Computed values

With r2SCAN, we obtain for NdPt3B in P4mm, #99 (remark: 4f moments left out) a magnetization M of 0.0 μB/atom.